First-principles data

With r²SCAN+rVV10, we obtain for RbAgScF6 in No. 74 a volume of 17.0 Å³ per atom.